Simulation summary

Mn₂VSbO₆ [#14] was studied in r2SCAN+U, where its E_form equals -2.04 eV per atom.